First-principles data

Task: estimate the r2SCAN+rVV10 result for a Hf atom (in C3H9HfNO; bonded to O and N, and to 2 O of the surface) of the adsorbed product of the step (O)2Hf(NEtMe)2* + H2O → (O)2Hf(NEtMe)(OH)* + HNEtMe (earlier: Hf(NEtMe)4 binds at O-H and loses NEtMe as HNEtMe, then the grafted group loses NEtMe as HNEtMe to another O-H) on amorphous SiO2 with 4.1 OH groups/nm² (surface coverage 0.69 nm⁻²) (remark: one small patch, and a learned potential made the glass; the surface is metastable, as it has a lower form; the product may have lower forms).
Answer: internuclear distance of the hafnium-oxygen bond 1.92 Å, internuclear distance of the hafnium-nitrogen bond 2.00 Å, shortest Hf–O bond length to the surface 1.98 Å, max. Hf-O bond length (adsorbate-substrate) 2.00 Å and perpendicular height above the outermost heavy atom of the adsorbate-free substrate 0.1 Å